Formula; Space group; Functional; Interband contribution to ε2 at 3 eV; Interband contribution to ε2 at 5 eV
Sr2Au4Al3Sn; P-4m2; r²SCAN; 5.3; 5.2